formula  system  functional  remark  result
gas-phase dissociation HfCpMe2 → HfMe2 + Cp  -  CCSD(T)//ωB97X-D3(BJ)  not checked against measurements; the spin-orbit correction may lower a closed shell slightly too much  BDE at 0 K 4.38 eV
gaseous Ir(CO)(CNMe)  name: carbonyl(methyl isocyanide)iridium  r2SCAN-D4//ωB97X-D3(BJ)  not checked against measurements; a ground state's spin is unsure; the ion may have a lower form  adiabatic IP 7.52 eV
chlorine-decorated oxygen vacancy close to the a-Al2O3/bixbyite-In2O3(001) interface  site in bixbyite In2O3, depth 0.0 Å, origin at interface 1  HSE06 hybrid DFT  one site in one model  net spin moment of the cell at charge +1 0.00 Bohr magnetons; nearest-neighbor distance of the Cl atom, to Al, charge state +1 2.269 angstrom; partial charge of the chlorine atom from intrinsic atomic orbitals, charge state +1 -0.12 e
amorphous HfO2 with 6.7×10¹⁴ F atoms/cm²  etch step *HfF5 + HCl(g) → *HfF5-Cl + H (on 1 O) (HCl splitting its H-Cl bond), at a site where one Hf atom starts bonded to F at 1.89, F at 2.06, F at 2.09, F at 2.15, F at 2.16, O at 1.96 Å, 1.19 nm² cell  HSE06-D3(BJ)//r2SCAN+rVV10  not checked against measurements; one patch of a glass that a learned potential made; one site of one small amorphous model; the surface is metastable, as it has a lower form  activation energy Ea, referenced to the adsorbed state 0.39 eV; ETS relative to the separated reactants -0.03 eV; reverse barrier 0.28 eV; overall energy barrier (largest energy rise from any state to any later state) 0.39 eV